DFT results

[r2SCAN ΔSCF] amorphous In-Ga-Zn-O (In:Ga:Zn = 1:1:2), O atom (of a hydroxyl; neighbours Zn at 2.01 Å (which has 4 O), Zn at 2.08 Å (5 O), In at 2.36 Å (6 O); H at 0.970 Å; 0.97 Å from the defect) at interstitial H (charge +1; as a hydroxyl; nearest metals Zn at 2.4 Å, Zn at 2.6 Å, Zn at 2.9 Å, In at 2.9 Å and In at 3.4 Å) (remark: a learned potential made the glass; without the cell's charged background, about 0.2 eV higher per unit of positive charge): core-level O 1s binding-energy shift (relative to its element's mean in the defect-free film) = 1.95 eV
[r2SCAN ΔSCF] amorphous Ga-Zn oxide (Ga:Zn = 5:1), O atom (neighbours Ga at 1.85 Å (which has 4 O), Ga at 1.87 Å (5 O), Zn at 2.08 Å (4 O)), defect-free, quenched sample 2 (remark: not checked against measurements; a learned potential made the glass): core-level O 1s binding-energy shift (relative to its element's mean in the defect-free film) = -0.08 eV
[r2SCAN ΔSCF] glassy InGaZnO₄, O atom (neighbours Zn at 1.94 Å (which has 4 O), Zn at 1.98 Å (4 O), Zn at 2.02 Å (5 O), Zn at 2.06 Å (4 O); 3.24 Å from the defect) at an O vacancy holding one H (charge -1; as H on metal; the missing O was bonded to 2 Ga and 1 Zn; nearest metals Ga at 1.9 Å, Zn at 2.5 Å, Ga at 2.9 Å, Ga at 3.1 Å and In at 3.6 Å) (remark: not checked against measurements; a learned potential made the glass; metals trap two of the electrons, and in HSE06 such forms are almost never as stable as charge +1; includes a lasting rearrangement of the glass; without the cell's charged background, about 0.2 eV higher per unit of positive charge): core-level O 1s binding-energy shift (relative to its element's mean in the defect-free film) = -0.75 eV
[r2SCAN ΔSCF on HSE06 geometries] La₂O₃ on SiO₂ (both amorphous), O atom (bonded to 1 Si at 1.57 Å and 1 La at 2.34 Å with an angle of 120°; 1.3 Å into the amorphous SiO2 from the interface) in a stack (remark: atoms' shifts narrowly missed their lab check; one small model of the interface; includes this model's interface dipole): core-level O 1s binding-energy shift (relative to the mean line inside the amorphous La2O3) = 0.86 eV
[PBEsol ΔSCF on r2SCAN+rVV10 geometries] monoclinic HfO₂ (1̄11) surface after fluorination (18.3 × 10¹⁴ F atoms/cm²), O atom (bonded to C, and to Hf of the surface; accepting an H bond from O) of intact adsorbed hexafluoroacetylacetone (enol), adsorbate coverage of 0.76 per nm² (remark: not checked against measurements; the surface is metastable, as it has a lower form; a bond of the surface opens): core-level O 1s binding-energy shift (relative to O bonded to C in gaseous Hhfac) = 0.09 eV
[PBEsol ΔSCF on r2SCAN+rVV10 geometries] α-cristobalite SiO₂(101) surface with 4.9 single silanol groups per nm², O atom (in C3H9O3Si; bonded to O and Si; accepting an H bond from O) of the adsorbed product of the step O-SiMe3* + O3 → O-SiMe2(OOOMe)* (earlier: SiMe3(NMe2) binds at O-H and loses NMe2 as HNMe2), adsorbate coverage of 0.61 per nm² (remark: not checked against measurements; the product may have lower forms; less sure, as electrons probably drifted into a level that the hole pulls down): core-level O 1s binding-energy shift (relative to O bonded to O in gaseous O3) = -2.81 eV
[r2SCAN ΔSCF] amorphous In-Ga-Zn-O (In:Ga:Zn = 5:1:3), O atom (neighbours Zn at 1.98 Å (which has 4 O), Zn at 2.02 Å (5 O), In at 2.14 Å (6 O), In at 2.28 Å (5 O); 2.56 Å from the defect) at interstitial H (charge -1; as H on metal; nearest metals In at 1.8 Å, Zn at 1.9 Å, In at 2.7 Å, Zn at 2.8 Å and Zn at 3.6 Å) (remark: not checked against measurements; a learned potential made the glass; usually not the lowest form at this charge; without the cell's charged background, about 0.2 eV higher per unit of positive charge): core-level O 1s binding-energy shift (relative to its element's mean in the defect-free film) = -0.64 eV
[r2SCAN ΔSCF] amorphous In-Ga-Zn-O (In:Ga:Zn = 2:1:2), O atom (of a hydroxyl; neighbours Zn at 1.91 Å (which has 4 O), Zn at 2.03 Å (4 O), In at 2.28 Å (6 O); H at 1.017 Å; 1.02 Å from the defect) at interstitial H (charge -1; as a hydroxyl; nearest metals Zn at 2.4 Å, In at 2.5 Å, Zn at 2.7 Å, Zn at 2.7 Å and In at 2.9 Å) (remark: a learned potential made the glass; metals trap two of the electrons, and in HSE06 such forms are almost never as stable as charge +1; includes a lasting rearrangement of the glass; without the cell's charged background, about 0.2 eV higher per unit of positive charge): core-level O 1s binding-energy shift (relative to its element's mean in the defect-free film) = 1.58 eV
[r2SCAN ΔSCF] amorphous In-Ga-Zn-O (In:Ga:Zn = 4:2:3), O atom (neighbours Zn at 2.00 Å (which has 5 O), In at 2.10 Å (4 O), In at 2.30 Å (5 O), In at 2.31 Å (5 O); 2.6 Å from the defect) at an O vacancy (charge 0; the missing O was bonded to 1 In, 1 Ga and 1 Zn; nearest metals Ga at 1.6 Å, Zn at 1.7 Å, In at 2.3 Å, In at 3.0 Å and Zn at 3.1 Å) (remark: not checked against measurements; a learned potential made the glass): core-level O 1s binding-energy shift (relative to its element's mean in the defect-free film) = -0.01 eV
[HSE06 ΔSCF] SiO2 on Si3N4, O atom (bonded to 3 Si at 1.69 to 1.75 Å; 4.0 Å from the defect's centre; 0.4 Å into the amorphous SiO2 from the interface) at an O vacancy (charge +2; 2.7 Å into the amorphous SiO2 from the interface) in a stack (remark: atoms' shifts narrowly missed their lab check; one small model of the interface): core-level O 1s binding-energy shift (relative to the mean line inside the amorphous SiO2 without the defect) = 2.94 eV
[PBEsol ΔSCF on HSE06 geometries] HfO₂ on Al₂O₃ (both amorphous), O atom (bonded to 2 Hf at 2.01 to 2.12 Å and 1 Al at 2.04 Å; 2.3 Å from the defect's centre; 1.0 Å into the amorphous HfO2 from the interface) at an O vacancy (charge 0; 1.0 Å into the amorphous Al2O3 from the interface) in a stack (remark: atoms' shifts narrowly missed their lab check; one small model of the interface): core-level O 1s binding-energy shift (relative to the mean line inside the amorphous HfO2 without the defect) = -0.08 eV, initial-state part of the O 1s shift (relative to the mean line inside the amorphous HfO2 without the defect) = -0.07 eV, final-state (screening) part of the O 1s shift (relative to the mean line inside the amorphous HfO2 without the defect) = -0.01 eV
[r2SCAN ΔSCF on r2SCAN+rVV10 geometries] O-covered Ir(111) (0.25 ML, fcc sites, 2×2), O atom (bonded to C; O-C 1.20 Å) of intact adsorbed CoCp(CO)2, adsorbate coverage of 0.98 per nm² (remark: not checked against measurements; partly dissociated, with a bond stretched by over 18%; at best metastable, as a reacted form is lower; a bond of the surface opens): core-level O 1s binding-energy shift (relative to O bonded to C in gaseous CoCp(CO)2, after adding the adsorbate-free surface's work function) = -3.46 eV, initial-state part of the O 1s shift (relative to O bonded to C in gaseous CoCp(CO)2, after adding the adsorbate-free surface's work function) = -1.02 eV, final-state (screening) part of the O 1s shift (relative to O bonded to C in gaseous CoCp(CO)2, after adding the adsorbate-free surface's work function) = -2.44 eV
[HSE06 ΔSCF on r2SCAN geometries] wurtzite ZnO in P63mc, Hg on Zn's site, charge 0, atom: O with 3 Zn at 1.96 Å and 1 Hg at 2.24 Å, 2.2 Å from the defect (remark: such values missed their lab check): core-level O 1s binding-energy shift (relative to the perfect crystal) = -0.23 eV
[r2SCAN ΔSCF] amorphous oxide of In and Zn in the atomic ratio 5:1, O atom (of a hydroxyl; neighbours In at 2.26 Å (which has 6 O), In at 2.32 Å (5 O), In at 2.41 Å (6 O); H at 0.990 Å; 0.99 Å from the defect) at interstitial H (charge +1; as a hydroxyl; nearest metals In at 2.6 Å, In at 2.7 Å, In at 2.9 Å, In at 3.0 Å and In at 3.2 Å) (remark: a learned potential made the glass; without the cell's charged background, about 0.2 eV higher per unit of positive charge): core-level O 1s binding-energy shift (relative to its element's mean in the defect-free film) = 1.57 eV
[LAK ΔSCF on r2SCAN geometries] amorphous In-Ga-Zn oxide (In:Ga:Zn = 3:1:1), O atom (neighbours In at 2.12 Å (which has 6 O), In at 2.13 Å (6 O), In at 2.14 Å (4 O); 2.59 Å from the defect) at interstitial H (charge -1; as H on metal; nearest metals In at 1.8 Å, Ga at 1.9 Å, In at 2.8 Å, In at 3.0 Å and In at 3.2 Å) (remark: not checked against measurements; a learned potential made the glass; usually not the lowest form at this charge; without the cell's charged background, about 0.2 eV higher per unit of positive charge): core-level O 1s binding-energy shift (relative to its element's mean in the defect-free film) = -0.73 eV
[r2SCAN ΔSCF] orthorhombic Hf0.5Zr0.5O2 between TiN(111) electrodes with 5.6 more O per nm², O atom (bonded to 3 Ti at 2.19 to 2.21 Å and 2 Zr at 2.32 to 2.39 Å; 3.0 Å from the defect's centre; 1.4 Å outside the electrode's outer plane that the polarization points away from) at C on O's site (1.4 Å outside the electrode's outer plane that the polarization points away from) in a stack (remark: atoms' shifts narrowly missed their lab check; one small model of the interface; the oxide has a head-to-head domain wall; the shift's zero is unsure by a few tenths of an eV): core-level O 1s binding-energy shift (relative to the mean line 3 to 5.5 Å from the metal in the orthorhombic Hf0.5Zr0.5O2 without the defect) = -0.49 eV
[r2SCAN ΔSCF on HSE06 geometries] SiO₂ on (111)-oriented Si, O atom (bonded to 2 Si at 1.62 Å with an angle of 130°; 2.8 Å from the defect's centre; 2.4 Å into the amorphous SiO2 from the interface) at an O vacancy (charge 0; 3.8 Å into the amorphous SiO2 from the interface) in a stack (remark: atoms' shifts narrowly missed their lab check; one small model of the interface): core-level O 1s binding-energy shift (relative to the same atom without the defect) = 0.08 eV
[r2SCAN ΔSCF on r2SCAN+rVV10 geometries] adsorbate-free Ru(0001), O atom (in C4H11OSi; bonded to C and Si) of reacted SiMe3(OEt) (split into C4H11OSi (on Ru) and CH3 (on Ru)), adsorbate coverage of 0.99 per nm² (remark: not checked against measurements; other products may be lower): core-level O 1s binding-energy shift (relative to O bonded to C and Si in gaseous SiMe3(OEt), after adding the adsorbate-free surface's work function) = -0.99 eV, initial-state part of the O 1s shift (relative to O bonded to C and Si in gaseous SiMe3(OEt), after adding the adsorbate-free surface's work function) = 1.36 eV, final-state (screening) part of the O 1s shift (relative to O bonded to C and Si in gaseous SiMe3(OEt), after adding the adsorbate-free surface's work function) = -2.35 eV
[HSE06 ΔSCF on r2SCAN geometries] amorphous oxide of In and Zn in the atomic ratio 1:1, O atom (neighbours Zn at 1.98 Å (which has 4 O), Zn at 1.99 Å (4 O), In at 2.12 Å (6 O), In at 2.38 Å (6 O)), defect-free quenched configuration #3 (remark: not checked against measurements; a learned potential made the glass): core-level O 1s binding-energy shift (relative to its element's mean in the defect-free film) = -0.07 eV
[HSE06 ΔSCF on r2SCAN+rVV10 geometries] clean α-Al₂O₃(0001) surface, O atom (bonded to C and Al, and to Al of the surface) of intact adsorbed AlMe2(OiPr), adsorbate coverage of 0.73 per nm² (remark: not checked against measurements; at best metastable, as a reacted form is lower): core-level O 1s binding-energy shift (relative to O bonded to C and Al in gaseous AlMe2(OiPr)) = 0.63 eV
[PBEsol ΔSCF on r2SCAN+rVV10 geometries] unpassivated silicon (100) in the p(2×2) tilted-dimer structure, O atom (bonded to C; one of 4 alike) of intact adsorbed Cr(CO)6, adsorbate coverage of 0.85 per nm² (remark: not checked against measurements; less sure, as electrons probably drifted into a level that the hole pulls down): core-level O 1s binding-energy shift (relative to O bonded to C in gaseous Cr(CO)6) = -1.38 eV
[HSE06 ΔSCF] HfO₂ on InGaZnO₄ (both amorphous), O atom (bonded to 1 H at 0.97 Å and 2 In at 2.11 to 2.14 Å; bonded to the added H; 5.0 Å into the amorphous InGaZnO4 from the interface) at interstitial H (charge +1; 5.8 Å into the amorphous InGaZnO4 from the interface) in a stack (remark: atoms' shifts narrowly missed their lab check; one small model of the interface; includes a wider rearrangement of the stack): core-level O 1s binding-energy shift (relative to the same atom without the defect) = 1.95 eV
[r2SCAN ΔSCF] amorphous In-Ga-Zn oxide (In:Ga:Zn = 1:1:4), O atom (of a hydroxyl; neighbours Zn at 2.02 Å (which has 4 O), Zn at 2.09 Å (4 O), In at 2.27 Å (5 O); H at 0.982 Å; 0.98 Å from the defect) at an O vacancy holding two H (charge +2; as one H on metal and a hydroxyl; the missing O was bonded to 1 In and 3 Zn; nearest metals Zn at 1.9 Å, Zn at 2.0 Å, Zn at 2.4 Å, In at 2.6 Å and Ga at 3.1 Å) (remark: a learned potential made the glass; without the cell's charged background, about 0.2 eV higher per unit of positive charge): core-level O 1s binding-energy shift (relative to its element's mean in the defect-free film) = 1.47 eV
[PBEsol ΔSCF on r2SCAN+rVV10 geometries] bare β-Si₃N₄ (0001) surface, O atom (bonded to 2 Si of the surface) of reacted O3 (split into O (on Si) and O2 (on N and Si)), adsorbate coverage of 0.67 per nm² (remark: not checked against measurements; the surface is metastable, as it has a lower form; other products may be lower): core-level O 1s binding-energy shift (relative to O bonded to O in gaseous O3) = -4.47 eV
[LAK ΔSCF on r2SCAN geometries] amorphous In-Ga oxide (In:Ga = 2:1), O atom (neighbours Ga at 1.95 Å (which has 5 O), Ga at 2.11 Å (4 O), In at 2.15 Å (5 O), In at 2.22 Å (5 O); 2.49 Å from the defect) at an O vacancy holding two H (charge 0; as two H on metals; the missing O was bonded to 3 In and 1 Ga; nearest metals Ga at 1.9 Å, In at 2.2 Å, In at 2.3 Å, In at 2.5 Å and In at 3.4 Å) (remark: not checked against measurements; a learned potential made the glass): core-level O 1s binding-energy shift (relative to its element's mean in the defect-free film) = 0.12 eV
[r2SCAN ΔSCF] MIM structure with a monoclinic HfO₂(010) dielectric, TiN(001) electrodes and 3.7 × 10¹⁴ cm⁻² of excess O, O atom (bonded to 1 Ti at 1.95 Å and 2 Hf at 2.12 to 2.21 Å; 3.1 Å from the defect's centre; 2.1 Å into the monoclinic HfO2(010) from the electrode's outer plane) at C on N's site (in the electrode's outer plane) in a stack (remark: atoms' shifts narrowly missed their lab check; one small model of the interface; the shift's zero is unsure by a few tenths of an eV): core-level O 1s binding-energy shift (relative to the mean line 3 to 5.5 Å from the metal in the monoclinic HfO2(010) without the defect) = -0.57 eV
[LAK ΔSCF on r2SCAN geometries] amorphous In-Ga-Zn-O (In:Ga:Zn = 1:3:6), O atom (of those within 4 Å) whose 1s level changes most at an O vacancy (charge 0) (remark: not checked against measurements; a learned potential made the glass; some sites may ionize in a larger cell; some sites include a lasting rearrangement of the glass): core-level O 1s binding-energy shift (relative to its element's mean in the defect-free film, mean over 17 sites) = -0.03 eV, core-level O 1s binding-energy shift (relative to its element's mean in the defect-free film, lowest of 17 sites) = -0.74 eV, core-level O 1s binding-energy shift (relative to its element's mean in the defect-free film, highest of 17 sites) = 1.29 eV, scatter (1σ) of the core-level O 1s binding-energy shift (over 17 sites) = 0.50 eV, core-level O 1s binding-energy shift (relative to its element's mean in the defect-free film, mean over the 3 sites where it's bonded to 2 Ga and 1 Zn) = 0.10 eV, core-level O 1s binding-energy shift (relative to its element's mean in the defect-free film, mean over the 6 sites where it's bonded to 1 Ga and 3 Zn) = 0.14 eV
[r2SCAN ΔSCF on HSE06 geometries] HfO₂ on (001)-oriented Si, O atom (bonded to 3 Hf at 2.06 to 2.15 Å; 3.7 Å from the defect's centre; 2.6 Å into the amorphous HfO2 from the interface) at an O vacancy (charge 0; 4.2 Å into the amorphous HfO2 from the interface) in a stack (remark: atoms' shifts narrowly missed their lab check; one small model of the interface): core-level O 1s binding-energy shift (relative to the same atom without the defect) = -0.10 eV
[r2SCAN ΔSCF] wurtzite beryllium oxide, Be-site vacancy, charge -2, atom: O with 3 Be at 1.54 to 1.55 Å, 1.8 Å from the defect (remark: such values missed their lab check): core-level O 1s binding-energy shift (relative to the perfect crystal) = -2.77 eV, initial-state part of the O 1s shift (relative to the perfect crystal) = -2.88 eV, final-state (screening) part of the O 1s shift (relative to the perfect crystal) = 0.11 eV
[LAK ΔSCF on r2SCAN geometries] amorphous In-Zn oxide (In:Zn = 2:1), O atom (of a hydroxyl; neighbours Zn at 2.05 Å (which has 4 O), In at 2.21 Å (6 O), Zn at 2.30 Å (5 O); H at 0.996 Å; 1.0 Å from the defect) at interstitial H (charge +1; as a hydroxyl; nearest metals Zn at 2.4 Å, In at 2.7 Å, In at 2.7 Å, Zn at 2.8 Å and In at 2.9 Å) (remark: a learned potential made the glass; includes a lasting rearrangement of the glass; without the cell's charged background, about 0.2 eV higher per unit of positive charge): core-level O 1s binding-energy shift (relative to its element's mean in the defect-free film) = 1.45 eV
[HSE06 ΔSCF on r2SCAN geometries] amorphous oxide of Ga and Zn in the atomic ratio 1:5, O atom (of a hydroxyl; neighbours Zn at 2.02 Å (which has 4 O), Zn at 2.08 Å (4 O), Zn at 2.15 Å (4 O); H at 0.973 Å; 0.97 Å from the defect) at interstitial H (charge -1; as a hydroxyl; nearest metals Zn at 2.4 Å, Zn at 2.4 Å, Zn at 2.4 Å, Ga at 2.9 Å and Zn at 2.9 Å) (remark: a learned potential made the glass; metals trap two of the electrons, and in HSE06 such forms are almost never as stable as charge +1; without the cell's charged background, about 0.2 eV higher per unit of positive charge): core-level O 1s binding-energy shift (relative to its element's mean in the defect-free film) = 2.02 eV
[r2SCAN ΔSCF on HSE06 geometries] β-Ga₂O₃(2̄01) capped with amorphous Al₂O₃, O atom (bonded to 3 Ga at 1.78 to 1.94 Å; 2.9 Å from the defect's centre; 1.3 Å into the β-Ga2O3 from the interface) at an O vacancy with added F (charge +1; 1.1 Å into the β-Ga2O3 from the interface) in a stack (remark: atoms' shifts narrowly missed their lab check; one small model of the interface; the glass has partly ordered): core-level O 1s binding-energy shift (relative to the mean line inside the β-Ga2O3 without the defect) = 0.51 eV